Calculated properties

| formula | system | functional | remark | stable charge state at the a-HfO<sub>2</sub> VBM [e] | equilibrium defect charge in the n-type limit, E<sub>F</sub> = E<sub>C</sub> of amorphous HfO<sub>2</sub> [e] |
|---|---|---|---|---|---|
| Ge on Hf's site near the interface of amorphous HfO2 on amorphous SiO2 | 0.1 Å into the amorphous HfO2 from interface 2, at a site bonded to 7 O | TASK | one site in one model; shallow levels aren't counted; includes a wider rearrangement of the stack | 2 | -2 |
| V_O with 2 added F near the a-HfO<sub>2</sub>/a-Al<sub>2</sub>O<sub>3</sub> interface | distance from interface 1 into the amorphous Al<sub>2</sub>O<sub>3</sub>: 0.1 Å | HISS | one site in one model; shallow levels aren't counted; includes a wider rearrangement of the stack; its depth differs with its charge | 2 | 0.00 |